{"compound": "Se1 Te1 W1", "system": "point defect V_Se^0 in a sheet, 36-site supercell", "method": "DFT-PBEsol", "thickness excluding van der Waals radii [Å]": 3.965, "mean outward displacement of first-shell atoms from the defect site [Å]": -0.092, "largest host-atom relaxation distance [Å]": 0.180}
{"compound": "Al4 As1 B4 N7", "space_group": "No. 6", "system": "point defect C_N (site 2 of 7), doped with 7.14% carbon", "method": "DFT (LDA)", "remark": "doubtful: the k-mesh, or the interpolation on it, may be too coarse", "density of states N(E) averaged over approximately EF ± 0.4 eV [states/eV per atom]": 0.038}
{"compound": "orthorhombic perovskite strontium hafnate(001)", "space_group": "No. 62", "system": "slab thickness = 11.5 Å", "method": "DFT-PBE", "remark": "doubtful: it includes the strain energy of another functional's geometry", "surface formation energy [J m⁻²]": 1.24}
{"compound": "Si1 Sn1", "space_group": "No. 1", "system": "point defect Si_i^0, supercell size: 24 atoms, chemical potential limit: Si-rich", "method": "DFT-PBE", "remark": "doubtful: it includes the strain energy of another functional's geometry", "E_form [eV]": 2.56}
{"compound": "shandite-type Ni3Sn2S2", "space_group": "No. 166", "system": "point defect Ti_Sn (8-fold site), substitution level 1/8", "method": "DFT-PBE", "remark": "doubtful: it includes the strain energy of another functional's geometry", "substitution energy E_sub [eV]": -0.12}
{"compound": "Al1 As6 B4 Ga1", "space_group": "No. 8", "method": "DFT-PBE", "electron effective mass [mₑ]": 0.35}
{"compound": "As1 Ga2 N1", "system": "thin (11-20)-oriented layer, approximately 7 Å thick, indexed in the ordered unit cell, with Sb on the outermost As sites", "method": "DFT (LDA)", "calculated bandgap [eV]": 0.53}
{"compound": "Nb5 Ti2(110)", "space_group": "No. 12", "system": "slab thickness = 13.5 Å", "method": "DFT (LDA)", "work function φ [eV]": 4.37}
{"compound": "KNiFeAs2", "space_group": "I-4m2", "system": "(100) surface, 5.7 Å film", "method": "DFT-PBE", "remark": "doubtful", "density of states N(E) averaged over approximately EF ± 0.2 eV [states/eV per atom]": 0.943}
{"compound": "Ge2 Hf1 O8 Zr1", "space_group": "No. 82", "system": "point defect Si_Ge (site 2 of 2), substitution level 1/4", "method": "HSE06@PBE", "calculated max. energy gap near EF [eV]": 5.999, "calculated HOMO-LUMO gap [eV]": 5.999}
{"compound": "SrHfSb2", "space_group": "R-3m", "system": "Ge substituting for Sb, 1 in 14", "method": "DFT-PBEsol", "substitution energy E_sub [eV]": 0.67}
{"compound": "Pd3 Pt1 Te4(10-10)", "space_group": "No. 164", "system": "slab thickness = 10.8 Å", "method": "DFT-r2SCAN", "remark": "doubtful", "density of states N(E) averaged over approximately EF ± 0.2 eV [states/eV per atom]": 0.461}
{"compound": "distorted 1T-niobium ditelluride", "system": "point defect V_Te^0 (site 3 of 3), supercell size: 27 atoms, chemical potential limit: Nb-rich", "method": "DFT-r2SCAN", "remark": "doubtful: it includes the strain energy of another functional's geometry", "E_form [eV]": 1.92}
{"compound": "Al4SbAs3", "space_group": "P-43m", "system": "Se substituting for Sb, 1 in 4", "method": "DFT-PBEsol", "remark": "doubtful", "net spin magnetization integrated over the cell [Bohr magnetons]": 0.108, "max. atomic spin moment ms [Bohr magnetons]": 0.001}
{"compound": "Al1 Sc2 Zn1", "space_group": "No. 225", "method": "BLYP", "density of states N(E) averaged over approximately EF ± 0.2 eV [states/eV per atom]": 0.622, "Fermi-surface average of vF [10⁵ m/s]": 3.262}
{"compound": "As5 Ga6 Sb1", "space_group": "No. 1", "system": "point defect Sb_As^0 (site 3 of 5), 24-site supercell", "method": "HSEsol", "calculated max. energy gap near EF [eV]": 0.840, "calculated HOMO-LUMO gap [eV]": 0.840}
{"compound": "N3 Ti2 Zr1(001)", "space_group": "No. 71", "system": "slab thickness = 13.9 Å", "method": "DFT (LDA)", "remark": "doubtful: it includes the strain energy of another functional's geometry", "surface formation energy [J m⁻²]": 3.15}
{"compound": "Al1 Ga1 N2", "space_group": "No. 166", "system": "point defect C_N, doped with 12.5% carbon", "method": "DFT-PBEsol", "remark": "doubtful", "net spin magnetization integrated over the cell [Bohr magnetons]": 0.224, "max. atomic spin moment ms [Bohr magnetons]": 0.090}
{"compound": "Ge3 Si5", "space_group": "No. 15", "system": "point defect V_Si^0 (site 2 of 3), 32-site supercell", "method": "DFT-PBE", "mean outward displacement of first-shell atoms from the defect site [Å]": -0.166, "largest host-atom relaxation distance [Å]": 0.277}
{"compound": "Pb7 Pt2 Sn1", "space_group": "No. 8", "method": "DFT-PBEsol", "density of states N(E) averaged over approximately EF ± 0.4 eV [states/eV per atom]": 0.503}
{"compound": "Ag3 Cl1 F2", "space_group": "No. 139", "method": "PET-MAD-S 1.6 (machine-learned potential)", "remark": "doubtful: the cell and its end members may not have kept one structure", "energy relative to the composition-weighted average of AgF and AgCl in their Fm-3m forms [meV atom⁻¹]": 12.96}
{"compound": "chalcopyrite copper gallium diselenide", "space_group": "No. 122", "method": "r2SCAN+D3(BJ)", "calculated bandgap [eV]": 0.52, "experimental value": "band gap = 1.68 eV (chalcopyrite)"}
{"compound": "Ruddlesden–Popper Ba3Zr2O7", "system": "point defect As_O (site 2 of 3), doped with 14.3% arsenic", "method": "DFT-PBEsol", "remark": "doubtful", "net spin magnetization integrated over the cell [Bohr magnetons]": 0.108, "max. atomic spin moment ms [Bohr magnetons]": 0.037}
{"compound": "zirconia", "system": "thin (100)-oriented layer, thickness ≈ 9 Å, Hf substituted for the outermost Zr", "method": "DFT-HSE06", "valence band maximum below the vacuum level [eV]": 6.14}